Relaxed structures from a DFT study of these cases:
- W on Ga's site with added H near the interface of amorphous Al2O3 on β-Ga2O3(-201)
- W on Ga's site near the interface of amorphous Al2O3 on β-Ga2O3(-201)

They can include metastable forms and reference structures, such as a clean host or a free molecule. Learned potentials proposed many of the starting structures, and made any amorphous part.

A periodic cell (Al48Ga59HO162W, charge +2), relaxed in r2SCAN:
271
Lattice="10.5862 0 0 0.3246 10.5813 0 0 0 25.3893" pbc="T T T"
Al 0.455 9.928 0.034
Ga 5.971 8.678 0.141
Ga 3.683 6.651 0.224
Ga 7.826 0.14 0.426
Ga 9.881 2.246 0.356
Ga 1.692 4.229 0.452
O 3.381 4.851 0.822
O 5.451 6.938 0.791
O 7.606 9.073 1.046
O 0.988 2.664 1.091
O 0.401 5.51 1.073
O 4.766 9.95 1.106
O 9.589 0.464 1.184
O 3.885 1.908 1.243
O 6.21 4.016 1.161
O 8.392 6.132 1.162
O 6.656 1.433 1.265
O 2.614 7.689 1.282
O 10.492 8.486 1.306
O 1.851 10.425 1.313
O 8.82 3.383 1.407
Ga 6.466 5.878 2.018
Ga 4.348 3.758 2.085
Ga 2.088 1.596 2.23
Ga 1.046 7.18 2.237
Ga 8.7 8.017 2.182
Ga 3.218 9.271 2.163
Ga 5.077 0.789 2.416
Ga 7.279 2.895 2.478
Ga 9.394 4.942 2.471
Ga 10.854 10.107 2.629
O 4.951 5.301 3.132
O 2.776 3.204 3.168
O 7.134 7.351 3.159
O 3.329 0.379 3.297
O 5.517 2.52 3.334
O 9.908 6.71 3.255
O 7.68 4.633 3.354
O 2.08 6.031 3.43
O 4.293 8.188 3.42
O 1.502 8.825 3.403
O 0.644 1.068 3.492
O 9.274 9.436 3.457
O 6.462 10.256 3.514
O 8.334 1.768 3.602
O 10.531 3.931 3.573
Ga 3.795 6.492 3.943
Ga 5.999 8.53 3.998
Ga 7.809 0.096 4.137
Ga 10.023 2.261 4.132
Ga 1.671 4.356 4.06
Ga 3.216 0.518 5.144
Ga 9.776 6.881 5.118
Ga 5.401 2.645 5.183
Ga 7.58 4.769 5.193
Ga 1.405 8.949 5.237
O 4.908 0.965 5.735
O 9.279 5.213 5.737
O 7.09 3.089 5.767
O 0.864 7.282 5.754
O 3.082 9.438 5.765
O 4.251 3.834 5.949
O 1.514 4.488 5.933
O 6.431 5.96 5.941
O 3.682 6.604 5.863
O 8.633 8.055 5.94
O 5.881 8.71 5.889
O 7.712 0.259 5.983
O 2.091 1.711 5.967
O 9.9 2.389 5.987
O 10.82 10.163 5.974
Ga 4.873 5.385 6.922
Ga 1.923 6.233 6.947
Ga 7.075 7.493 6.93
Ga 4.121 8.344 6.923
Ga 6.285 10.471 6.947
Ga 0.53 1.13 6.961
Ga 8.143 2.017 6.983
Ga 2.704 3.25 6.958
Ga 10.325 4.141 6.96
Ga 9.258 9.588 6.959
O 9.35 0.778 7.99
O 6.593 1.423 8.008
O 0.952 2.903 7.987
O 8.784 3.55 8.018
O 3.131 5.021 7.983
O 0.376 5.651 8.017
O 5.299 7.123 7.963
O 2.557 7.772 7.972
O 7.486 9.231 7.973
O 4.756 9.872 7.989
O 1.556 0.073 8.223
O 3.733 2.198 8.23
O 5.913 4.333 8.213
O 8.101 6.439 8.203
O 10.285 8.541 8.221
Ga 3.267 0.491 8.717
Ga 5.441 2.637 8.722
Ga 7.621 4.758 8.727
Ga 9.799 6.86 8.75
Ga 1.403 8.963 8.751
Ga 9.229 0.926 9.83
Ga 0.831 3.048 9.824
Ga 3.009 5.165 9.834
Ga 5.195 7.271 9.812
Ga 7.368 9.382 9.818
O 0.331 1.379 10.415
O 2.511 3.498 10.441
O 4.701 5.602 10.43
O 6.878 7.71 10.409
O 9.045 9.841 10.416
O 3.147 0.609 10.601
O 5.344 2.766 10.603
O 7.566 4.887 10.612
O 1.846 6.341 10.65
O 9.68 7.017 10.636
O 4.02 8.414 10.642
O 1.263 9.104 10.626
O 6.208 10.56 10.637
O 8.1 2.118 10.668
O 10.32 4.241 10.702
Ga 3.568 2.311 11.517
Ga 5.861 4.531 11.512
Ga 1.362 0.282 11.608
Ga 6.521 1.52 11.624
Ga 0.283 5.826 11.636
Ga 2.444 7.878 11.643
Ga 10.088 8.785 11.646
Ga 4.67 9.94 11.631
Ga 8.739 3.668 11.656
Ga 7.943 6.684 11.662
O 4.171 3.924 12.523
O 2.035 1.839 12.612
O 6.412 6.051 12.641
O 10.72 10.322 12.636
O 4.741 1.199 12.695
O 6.926 3.318 12.701
O 8.552 8.21 12.67
O 2.877 9.613 12.663
O 9.16 5.449 12.764
O 0.684 7.566 12.774
O 7.525 0.482 12.873
O 9.772 2.645 12.888
O 5.684 8.881 12.874
O 3.431 6.817 12.953
O 1.391 4.856 13.056
Ga 9.235 0.951 13.341
Ga 0.915 3.025 13.397
Ga 7.371 9.372 13.423
Ga 5.214 7.195 13.483
W 3.674 5.081 13.816
H 0.967 5.295 13.863
Al 2.76 9.763 14.425
Al 4.624 1.262 14.488
Al 6.79 3.432 14.482
Al 9.036 5.572 14.576
Al 0.548 7.701 14.581
O 4.406 10.219 14.925
O 6.238 1.821 15.015
O 5.241 4.388 14.994
O 1.258 0.291 15.122
O 8.414 3.968 15.072
O 10.752 5.981 15.054
O 9.077 1.05 15.189
O 0.729 3.003 15.233
O 2.147 8.267 15.169
O 8.03 6.838 15.328
O 5.298 7.489 15.345
O 7.235 9.565 15.271
O 3.439 2.332 15.36
O 2.781 5.165 15.409
O 9.999 8.823 15.389
Al 1.779 1.736 16.045
Al 7.277 0.729 16.114
Al 5.483 9.196 16.118
Al 10.528 10.422 16.145
Al 9.578 2.771 16.19
Al 6.527 6.581 16.235
Al 4.008 3.76 16.298
Al 8.532 8.424 16.464
Al 1.263 5.173 16.572
Al 2.303 8.351 16.991
O 5.596 0.172 17.07
O 0.101 1.432 17.113
O 7.943 2.295 17.051
O 10.407 4.21 17.215
O 8.697 10.227 17.235
O 6.916 5.29 17.334
O 6.72 8.062 17.345
O 3.915 9.097 17.254
O 1.446 6.811 17.35
O 1.018 9.521 17.442
O 2.624 4.154 17.502
O 2.573 1.077 17.567
O 5.088 3.531 17.731
O 9.29 7.222 17.715
Al 4.05 0.166 17.959
Al 6.97 3.384 18.133
Al 1.035 0.471 18.324
Al 8.216 5.936 18.381
Al 0.306 7.424 18.739
Al 3.794 4.133 18.823
Al 7.783 0.519 18.852
Al 10.171 4.08 18.966
O 8.413 4.246 18.989
O 6.617 1.894 19.176
Al 6.595 8.259 19.164
O 10.657 5.736 19.566
O 2.073 7.899 19.611
O 4.354 0.453 19.691
O 4.163 5.594 19.68
O 7.459 6.788 19.727
O 4.891 8.354 19.716
O 7.535 9.615 19.706
O 9.154 0.683 19.88
O 0.455 2.855 19.859
O 10.279 8.59 19.938
O 1.166 0.163 19.977
O 3.465 2.927 20.041
Al 3.577 7.196 20.158
Al 5.21 2.058 20.308
Al 4.399 9.725 20.827
Al 10.518 1.257 20.939
Al 1.915 3.054 20.855
Al 1.213 9.1 20.88
Al 9.045 9.594 20.902
O 5.796 3.724 20.953
Al 0.307 5.813 21.328
Al 5.021 5.306 21.367
Al 7.974 6.486 21.417
O 1.649 4.654 21.676
O 9.224 5.223 21.834
O 4.076 6.864 21.825
O 2.903 9.408 21.779
O 8.631 8.024 21.936
O 10.586 10.227 21.933
O 5.396 1.472 21.99
O 1.547 1.805 21.976
O 0.897 7.323 21.999
O 6.395 6.24 22.089
O 5.546 9.312 22.088
O 9.481 2.2 22.236
O 8.136 10.553 22.309
Al 6.158 0.064 22.765
Al 5.597 3.131 22.782
O 4.279 4.399 22.768
Al 8.881 3.721 22.911
Al 5.477 7.645 22.854
Al 9.243 0.645 23.238
Al 2.64 4.751 23.186
O 7.183 3.699 23.492
Al 3.095 9.401 23.579
Al 1.732 1.708 23.703
Al 0.976 7.363 23.741
Al 8.621 8.273 23.696
O 6.912 7.956 24.005
O 3.054 0.523 24.107
O 2.057 3.397 24.158
O 2.189 6.128 24.217
O 9.863 7.025 24.236
O 4.264 8.156 24.201
O 1.514 8.947 24.264
O 0.227 1.017 24.367
O 5.266 2.412 24.418
O 9.755 4.137 24.406
O 9.4 9.719 24.407
O 6.202 10.492 24.513
O 8.256 1.664 24.676
Al 4.488 0.963 25.154
Al 6.817 2.873 25.156
Al 9.583 5.644 25.299

A periodic cell (Al48Ga59HO162W, charge +2), relaxed in r2SCAN:
271
Lattice="10.5862 0 0 0.3246 10.5813 0 0 0 25.3893" pbc="T T T"
Al 0.44 9.91 0.03
Ga 5.963 8.667 0.129
Ga 3.673 6.648 0.217
Ga 9.863 2.238 0.347
Ga 7.814 0.128 0.424
Ga 1.681 4.219 0.455
O 3.369 4.848 0.827
O 5.44 6.935 0.798
O 0.972 2.657 1.096
O 0.384 5.501 1.071
O 7.587 9.068 1.053
O 4.757 9.945 1.109
O 9.574 0.455 1.186
O 3.872 1.902 1.243
O 6.202 4.007 1.154
O 8.384 6.13 1.163
O 6.642 1.424 1.269
O 2.61 7.683 1.289
O 10.484 8.482 1.308
O 1.841 10.421 1.316
O 8.824 3.378 1.42
Ga 6.465 5.88 2.018
Ga 4.343 3.758 2.084
Ga 2.081 1.596 2.229
Ga 1.04 7.181 2.237
Ga 8.693 8.019 2.182
Ga 3.211 9.271 2.16
Ga 5.073 0.791 2.414
Ga 7.275 2.898 2.47
Ga 9.396 4.944 2.466
Ga 10.847 10.113 2.628
O 4.947 5.303 3.138
O 2.772 3.206 3.174
O 7.13 7.354 3.171
O 3.325 0.384 3.303
O 5.512 2.528 3.337
O 9.908 6.718 3.257
O 7.677 4.642 3.351
O 2.075 6.04 3.444
O 4.287 8.197 3.434
O 1.498 8.832 3.405
O 0.64 1.073 3.499
O 9.268 9.442 3.463
O 6.454 10.268 3.528
O 8.328 1.779 3.61
O 10.529 3.944 3.586
Ga 3.793 6.499 3.946
Ga 5.996 8.54 4.003
Ga 7.805 0.107 4.14
Ga 10.02 2.271 4.131
Ga 1.672 4.361 4.066
Ga 3.219 0.54 5.145
Ga 9.787 6.908 5.117
Ga 5.407 2.67 5.185
Ga 7.59 4.797 5.188
Ga 1.411 8.974 5.234
O 4.906 0.993 5.75
O 9.286 5.245 5.744
O 7.094 3.121 5.767
O 0.871 7.311 5.77
O 3.083 9.464 5.783
O 1.527 4.512 5.944
O 3.688 6.626 5.878
O 8.646 8.084 5.948
O 5.882 8.736 5.903
O 7.715 0.295 5.99
O 2.107 1.735 5.987
O 9.915 2.418 5.991
O 4.26 3.86 5.965
O 6.444 5.985 5.955
O 10.83 10.19 5.978
Ga 4.887 5.408 6.932
Ga 7.088 7.526 6.932
Ga 4.131 8.375 6.933
Ga 0.535 1.16 6.961
Ga 8.145 2.056 6.988
Ga 2.713 3.28 6.971
Ga 10.34 4.171 6.963
Ga 1.942 6.261 6.954
Ga 9.266 9.624 6.957
Ga 6.287 10.514 6.961
O 9.364 0.813 7.987
O 6.584 1.482 8.014
O 0.975 2.938 8.009
O 8.794 3.592 8.005
O 3.142 5.054 8.013
O 0.399 5.685 8.021
O 5.314 7.156 7.975
O 2.578 7.796 8.006
O 7.497 9.28 7.972
O 4.755 9.905 8.018
O 1.559 0.108 8.237
O 5.92 4.368 8.236
O 8.112 6.48 8.218
O 10.294 8.58 8.231
O 3.738 2.249 8.269
Ga 3.265 0.542 8.722
Ga 7.634 4.791 8.73
Ga 9.818 6.891 8.741
Ga 5.442 2.685 8.779
Ga 1.413 8.996 8.756
Ga 9.277 0.967 9.825
Ga 0.876 3.089 9.849
Ga 5.252 7.298 9.814
Ga 7.394 9.476 9.812
Ga 3.047 5.206 9.864
O 0.374 1.415 10.433
O 6.923 7.801 10.405
O 9.081 9.889 10.423
O 2.544 3.558 10.518
O 4.727 5.645 10.457
O 5.906 0.135 10.551
O 3.147 0.68 10.623
O 8.118 2.182 10.574
O 10.332 4.309 10.642
O 7.581 4.941 10.607
O 9.747 7.05 10.634
O 1.314 9.114 10.637
O 5.296 2.887 10.686
O 1.928 6.337 10.797
O 4.132 8.41 10.785
Ga 6.581 1.606 11.607
Ga 3.57 2.418 11.632
Ga 8.779 3.693 11.602
Ga 5.858 4.598 11.588
Ga 8.02 6.711 11.601
Ga 10.149 8.811 11.624
Ga 4.701 10.103 11.567
Ga 1.401 0.346 11.661
Ga 0.3 5.833 11.696
Ga 2.48 7.923 11.706
O 6.417 6.204 12.512
O 7.018 3.32 12.625
O 10.776 10.322 12.639
O 4.757 1.31 12.713
O 2.053 1.917 12.681
O 9.165 5.468 12.749
O 8.622 8.235 12.653
O 2.91 9.632 12.687
O 7.639 0.585 12.837
O 9.835 2.666 12.825
H 1.185 4.662 12.844
O 0.764 7.518 12.804
O 5.859 9.234 12.778
O 4.239 4.235 12.933
O 3.664 6.884 13.112
Ga 5.42 7.57 13.131
Ga 9.355 1 13.362
Ga 0.932 3.196 13.416
Ga 7.567 9.489 13.429
W 4.097 5.474 14.292
Al 7.016 3.346 14.409
Al 4.67 1.255 14.516
Al 2.785 9.725 14.466
Al 9.054 5.514 14.585
Al 0.565 7.61 14.623
O 5.996 4.751 14.696
O 2.487 5.043 14.867
O 4.452 10.186 14.912
O 6.298 1.816 14.998
O 8.607 3.836 15.032
O 5.312 7.337 15.002
O 1.284 0.258 15.12
O 10.693 5.949 15.108
O 9.098 0.99 15.19
O 2.168 8.209 15.182
O 7.253 9.492 15.244
O 0.768 2.992 15.253
O 7.958 6.687 15.345
O 3.546 2.353 15.416
O 9.973 8.73 15.387
Al 1.796 1.703 16.031
Al 6.329 6.085 16.02
Al 7.29 0.682 16.139
Al 5.522 9.074 16.102
Al 9.601 2.715 16.227
O 4.452 5.415 16.226
Al 10.467 10.327 16.192
Al 8.441 8.222 16.395
Al 4.01 3.678 16.515
Al 1.154 5.097 16.474
O 5.624 0.107 17.038
Al 2.307 8.266 17.02
O 0.112 1.375 17.114
O 7.952 2.23 17.072
O 10.358 4.147 17.239
O 6.605 7.937 17.244
O 3.934 9.022 17.199
O 8.701 10.164 17.222
O 6.958 5.069 17.337
O 1.421 6.728 17.31
O 2.534 4.106 17.45
O 1.024 9.458 17.435
O 2.595 1.016 17.539
O 9.246 7.134 17.709
Al 4.074 0.102 17.918
O 5.024 3.361 17.924
Al 6.987 3.317 18.188
Al 1.06 0.414 18.303
Al 8.168 5.843 18.353
Al 0.271 7.352 18.709
Al 7.772 0.438 18.843
Al 3.677 4.109 18.875
Al 10.157 4.04 18.992
O 8.413 4.19 19.075
Al 6.551 8.182 19.072
O 6.644 1.815 19.211
O 10.676 5.688 19.572
O 2.065 7.877 19.554
O 4.34 0.421 19.653
O 4.093 5.562 19.699
O 7.399 6.718 19.684
O 4.865 8.322 19.693
O 7.511 9.52 19.659
O 9.126 0.597 19.89
O 0.418 2.804 19.885
O 10.265 8.525 19.918
O 1.144 0.124 19.963
O 3.383 2.895 20.083
Al 3.55 7.178 20.154
Al 5.187 2.033 20.269
Al 4.393 9.698 20.801
Al 10.486 1.201 20.927
Al 1.852 3.015 20.904
O 5.753 3.694 20.938
Al 1.193 9.059 20.854
Al 9.02 9.528 20.876
Al 0.28 5.789 21.333
Al 4.988 5.279 21.361
Al 7.937 6.439 21.375
O 1.601 4.617 21.712
O 9.198 5.194 21.83
O 4.056 6.846 21.822
O 2.89 9.373 21.753
O 8.609 7.97 21.908
O 10.566 10.171 21.927
O 5.37 1.439 21.966
O 1.503 1.746 21.998
O 0.898 7.299 21.985
O 6.37 6.207 22.079
O 5.519 9.286 22.082
O 9.447 2.155 22.232
O 8.114 10.487 22.31
Al 6.133 0.038 22.752
Al 5.568 3.097 22.758
O 4.257 4.377 22.77
Al 5.462 7.618 22.841
Al 8.856 3.688 22.899
Al 9.223 0.602 23.225
Al 2.62 4.726 23.195
O 7.155 3.666 23.474
Al 3.081 9.376 23.555
Al 1.711 1.677 23.718
Al 0.963 7.346 23.73
Al 8.602 8.255 23.663
O 6.897 7.935 23.995
O 3.035 0.492 24.108
O 2.045 3.368 24.169
O 2.169 6.107 24.223
O 9.849 7.008 24.222
O 4.247 8.131 24.198
O 1.503 8.927 24.259
O 0.203 0.993 24.374
O 5.239 2.385 24.406
O 9.725 4.113 24.403
O 9.382 9.692 24.408
O 6.181 10.471 24.506
O 8.233 1.647 24.678
Al 6.787 2.853 25.138
Al 4.466 0.939 25.152
Al 9.565 5.63 25.288

A periodic cell (Al48Ga59HO162W, charge +2), relaxed in r2SCAN:
271
Lattice="10.5862 0 0 0.3246 10.5813 0 0 0 25.3893" pbc="T T T"
Al 0.457 9.918 0.032
Ga 5.972 8.67 0.138
Ga 3.684 6.644 0.222
Ga 7.827 0.131 0.424
Ga 9.881 2.236 0.352
Ga 1.693 4.22 0.449
O 3.382 4.844 0.821
O 5.452 6.93 0.789
O 7.606 9.065 1.046
O 0.988 2.656 1.087
O 0.401 5.501 1.07
O 4.767 9.943 1.106
O 9.59 0.455 1.182
O 3.885 1.901 1.241
O 6.211 4.008 1.159
O 8.393 6.123 1.16
O 6.657 1.424 1.265
O 2.615 7.681 1.281
O 10.493 8.479 1.304
O 1.851 10.418 1.312
O 8.82 3.375 1.404
Ga 6.467 5.87 2.016
Ga 4.348 3.751 2.083
Ga 2.087 1.589 2.229
Ga 1.046 7.173 2.236
Ga 8.7 8.009 2.181
Ga 3.218 9.264 2.161
Ga 5.077 0.782 2.416
Ga 7.28 2.888 2.477
Ga 9.395 4.935 2.468
Ga 10.853 10.101 2.628
O 4.951 5.295 3.131
O 2.775 3.197 3.168
O 7.134 7.343 3.159
O 3.328 0.373 3.296
O 5.517 2.514 3.334
O 9.907 6.703 3.254
O 7.68 4.625 3.353
O 2.079 6.025 3.43
O 4.293 8.182 3.42
O 1.501 8.82 3.402
O 0.643 1.063 3.492
O 9.274 9.43 3.457
O 6.461 10.25 3.516
O 8.333 1.762 3.604
O 10.53 3.925 3.574
Ga 3.794 6.486 3.942
Ga 5.998 8.523 3.998
Ga 7.808 0.09 4.138
Ga 10.022 2.255 4.135
Ga 1.671 4.349 4.061
Ga 3.211 0.515 5.143
Ga 9.774 6.877 5.117
Ga 5.399 2.641 5.182
Ga 7.579 4.764 5.192
Ga 1.401 8.947 5.236
O 4.904 0.962 5.735
O 9.277 5.209 5.738
O 7.087 3.087 5.768
O 0.861 7.28 5.753
O 3.079 9.435 5.764
O 4.249 3.831 5.948
O 1.512 4.484 5.934
O 6.43 5.954 5.943
O 3.681 6.6 5.862
O 8.63 8.05 5.941
O 5.877 8.702 5.891
O 7.708 0.256 5.985
O 2.088 1.709 5.969
O 9.897 2.388 5.991
O 10.816 10.161 5.976
Ga 4.872 5.38 6.921
Ga 1.921 6.23 6.944
Ga 7.073 7.487 6.932
Ga 4.119 8.34 6.921
Ga 6.28 10.47 6.947
Ga 0.525 1.129 6.963
Ga 8.137 2.017 6.988
Ga 2.701 3.248 6.958
Ga 10.32 4.14 6.966
Ga 9.255 9.585 6.96
O 9.343 0.778 7.992
O 6.587 1.424 8.011
O 0.951 2.903 7.993
O 8.776 3.552 8.025
O 3.13 5.019 7.982
O 0.374 5.649 8.014
O 5.294 7.115 7.968
O 2.554 7.771 7.966
O 7.48 9.226 7.971
O 4.752 9.87 7.987
O 1.552 0.073 8.221
O 3.73 2.2 8.234
O 5.906 4.331 8.222
O 8.096 6.437 8.211
O 10.28 8.539 8.223
Ga 3.263 0.491 8.711
Ga 5.437 2.636 8.737
Ga 7.61 4.758 8.741
Ga 1.4 8.962 8.746
Ga 9.798 6.856 8.754
Ga 9.217 0.933 9.831
Ga 0.832 3.047 9.833
Ga 3.007 5.163 9.83
Ga 5.188 7.257 9.815
Ga 7.355 9.384 9.814
O 0.32 1.38 10.418
O 6.868 7.71 10.414
O 9.032 9.845 10.413
O 2.515 3.501 10.454
O 4.689 5.593 10.46
O 3.138 0.612 10.595
O 5.332 2.773 10.621
O 7.539 4.896 10.629
O 1.847 6.354 10.624
O 9.679 7.01 10.638
O 4.024 8.416 10.638
O 1.261 9.111 10.619
O 6.204 10.575 10.62
O 8.086 2.126 10.668
O 10.315 4.242 10.702
Ga 3.564 2.304 11.524
Ga 1.351 0.283 11.614
Ga 6.515 1.523 11.633
Ga 5.838 4.529 11.567
Ga 0.309 5.82 11.637
Ga 2.448 7.882 11.634
Ga 10.078 8.78 11.62
Ga 4.665 9.957 11.614
Ga 8.728 3.671 11.657
Ga 7.92 6.675 11.656
O 2.023 1.84 12.614
O 4.218 3.861 12.629
O 10.709 10.308 12.638
O 4.738 1.181 12.688
O 6.926 3.333 12.731
O 9.129 5.438 12.742
O 6.364 6.063 12.673
O 0.678 7.586 12.75
O 8.546 8.196 12.669
O 2.877 9.617 12.66
O 7.525 0.485 12.874
O 9.768 2.646 12.881
O 3.419 6.807 12.943
O 5.682 8.912 12.85
O 1.408 4.868 13.024
Ga 9.238 0.954 13.344
Ga 0.909 3.066 13.376
Ga 5.157 7.242 13.425
Ga 7.371 9.371 13.413
W 3.342 4.983 13.74
H 0.648 5.536 14.223
Al 2.766 9.774 14.422
Al 4.624 1.271 14.48
Al 6.785 3.461 14.524
Al 8.951 5.561 14.521
Al 0.518 7.8 14.523
O 10.703 6.022 14.94
O 4.405 10.232 14.935
O 6.224 1.841 15.022
O 1.258 0.29 15.115
O 8.441 3.955 15.074
O 9.066 1.04 15.187
O 0.72 2.99 15.218
O 5.423 4.599 15.164
O 2.121 8.275 15.151
O 3.473 2.417 15.323
O 7.956 6.775 15.307
O 5.25 7.454 15.279
O 7.225 9.539 15.259
O 9.946 8.809 15.39
O 2.777 5.132 15.484
Al 1.79 1.739 16.013
Al 7.262 0.724 16.116
Al 6.389 6.324 16.077
Al 5.493 9.132 16.118
Al 9.593 2.76 16.182
Al 10.47 10.408 16.178
Al 4.09 3.831 16.293
Al 8.439 8.363 16.44
Al 1.391 5.112 16.758
O 7.952 2.292 17.042
Al 2.292 8.351 16.974
O 5.607 0.143 17.062
O 0.097 1.425 17.111
O 10.467 4.207 17.229
O 3.906 9.079 17.238
O 8.686 10.215 17.225
O 1.44 6.806 17.342
O 6.672 8.002 17.299
O 6.912 5.24 17.354
O 1.005 9.511 17.435
O 2.586 1.072 17.531
O 2.685 4.135 17.582
O 9.277 7.2 17.689
O 5.114 3.487 17.756
Al 4.059 0.151 17.937
Al 6.988 3.372 18.138
Al 1.05 0.468 18.304
Al 8.189 5.931 18.357
Al 0.288 7.417 18.73
Al 7.782 0.489 18.849
Al 3.863 4.089 18.875
Al 10.175 4.076 18.978
O 8.431 4.243 18.986
Al 6.58 8.233 19.119
O 6.638 1.872 19.18
O 10.683 5.729 19.561
O 2.073 7.884 19.605
O 4.362 0.433 19.673
O 4.182 5.58 19.694
O 7.453 6.777 19.714
O 4.885 8.335 19.705
O 7.53 9.582 19.687
O 9.149 0.657 19.88
O 0.459 2.843 19.861
O 10.277 8.577 19.931
O 1.169 0.154 19.959
O 3.481 2.889 20.075
Al 3.577 7.18 20.16
Al 5.228 2.026 20.308
Al 4.404 9.707 20.813
Al 10.518 1.241 20.93
Al 1.918 3.036 20.861
O 5.8 3.71 20.944
Al 1.216 9.089 20.87
Al 9.041 9.576 20.895
Al 0.318 5.803 21.326
Al 5.033 5.297 21.373
Al 7.978 6.476 21.4
O 1.658 4.641 21.676
O 9.231 5.211 21.822
O 4.081 6.854 21.829
O 2.907 9.398 21.769
O 8.637 8.009 21.93
O 10.591 10.212 21.925
O 5.407 1.454 21.991
O 1.542 1.786 21.976
O 0.904 7.314 21.996
O 6.405 6.231 22.088
O 5.547 9.3 22.082
O 9.479 2.186 22.23
O 8.139 10.533 22.306
Al 6.162 0.045 22.765
Al 5.601 3.115 22.778
O 4.289 4.389 22.769
Al 8.884 3.711 22.904
Al 5.483 7.636 22.851
Al 9.247 0.631 23.232
Al 2.649 4.741 23.185
O 7.185 3.687 23.486
Al 3.099 9.392 23.571
Al 1.732 1.697 23.702
Al 0.98 7.354 23.738
Al 8.625 8.262 23.689
O 6.916 7.95 24.002
O 3.056 0.512 24.104
O 2.062 3.386 24.155
O 2.193 6.118 24.215
O 9.867 7.015 24.233
O 4.268 8.149 24.2
O 1.518 8.938 24.26
O 0.227 1.007 24.365
O 5.269 2.401 24.416
O 9.755 4.128 24.401
O 9.403 9.708 24.404
O 6.204 10.481 24.513
O 8.256 1.653 24.673
Al 4.488 0.953 25.153
Al 6.819 2.864 25.153
Al 9.584 5.634 25.295
